Calculated properties

Pb$_{2}$Rb$_{2}$PAs (P3m1, No. 156) / PBEsol / formation energy per atom: -0.28 eV/atom
Sn$_{4}$Se$_{3}$SC$_{4}$N$_{4}$F$_{4}$ (Pm, No. 6), biaxial ε$_{∥}$ = -1.5%, (001) plane / r²SCAN+rVV10 / atomic volume: 20.0 Å³/atom
Pd$_{2}$Ir$_{7}$ (P$\bar{6}$2m, No. 189) / PBEsol / softest optical mode frequency at q = 0 (negative if unstable): 82.40 cm⁻¹
Ge$_{8}$Cd$_{2}$SeS$_{5}$Te$_{4}$ (Cm, No. 8) / PBEsol / density ρ: 5.747 g/cc / mean nearest-neighbour (NN) spacing: 2.600 Å / lattice parameter along the a axis: 31.98 Å / b: 3.978 Å / unit-cell parameter c: 7.087 Å / β (conventional cell): 94.33 °
InVTiC (P6$_{3}$mc, No. 186) / r²SCAN / DOS near E$_{F}$ (about ±0.2 eV): 0.595 states/eV per atom / Hill shear modulus: 94.80 GPa / polycrystalline Young's modulus (Hill): 231.4 GPa / C11: 249.8 GPa / C12: 47.99 GPa / C13: 97.52 GPa
C$_{7}$H$_{6}$N$_{2}$ (P2$_{1}$, No. 4) / LDA (remark: doubtful) / hole effective mass m$_{h}$* harmonically averaged over directions: 7.147 m0
Sc3Cu2Cd (P4/mmm) / PET-OMAD-S (machine-learned potential) / softest optical mode frequency at q = 0 (negative if unstable): 85.21 cm⁻¹
Ca4Mn4P4CN3 (I4mm) / LDA (remark: doubtful: it includes the strain energy of another functional's geometry) / formation energy per atom: -0.92 eV/atom